Sr-In compound SrIn (Cmcm)
functional: DFT-r2SCAN
heat of formation: -0.56 eV atom⁻¹

PbBr4 (lead bromide) (C2/c), under 8 GPa
functional: r²SCAN+D3(BJ)
remark: doubtful
electron effective mass: 0.28 m_e

SrMgSi4 (strontium magnesium silicide) (P6/mmm)
functional: DFT-HSE06
calculated VBM–CBM gap: 0.00 eV

Co3PdTe8 (cobalt palladium telluride) (C2/m)
functional: DFT-r2SCAN
DOS near E_F (about ±0.4 eV): 0.457 states/eV per atom